According to DFT (LDA), SnPbO₂ (#74) has a calculated lowest direct band-gap energy E_dir of 1.726 eV.

According to PW91, a (10-10)-oriented surface of L11 CuNi (#166) (thickness t = 5.0 Å) has a magnetic moment of 0.19 Bohr magnetons per atom.

According to DFT-PBE, a (10-10)-oriented surface of ZnMg₂O₃ (#164) (thickness t = 5.2 Å) has an EA of 4.12 eV.

At the DFT-PBEsol level, Zn₂CdMgO₄ (#10) (remark: doubtful) shows a hole conductivity effective mass (directional harmonic mean) of 0.704 m_e.